First-principles data

* CsZnH3 (space group P21/c): r2SCAN shifted to the HSE06 gap refractive index at long wavelengths 1.71, electronic permittivity 2.91, refractive index at 589 nm 1.75, birefringence at long wavelengths 0.013, birefringence at 589 nm 0.018, Abbe number 25
* HfZr (space group P-6m2): r2SCAN states at the Fermi level per eV per atom of its element (Hf 5d) 0.50, states at the Fermi level per eV per atom of its element (Zr 4d) 0.70